Calculated properties

Task: estimate the SevenNet-0 (machine-learned potential) result for Li2Cd2Ti in P4/m.
Answer: bulk modulus K 36 GPa

Task: estimate the DFT-PBEsol result for V2CS in R-3m.
Answer: bulk modulus K 216 GPa

Task: estimate the DFT-PBEsol result for Li2GeZrSe4 in P2/m.
Answer: bulk modulus K 47 GPa

Task: estimate the DFT-PBEsol result for double perovskite Sr2InReO6.
Answer: bulk modulus K 157 GPa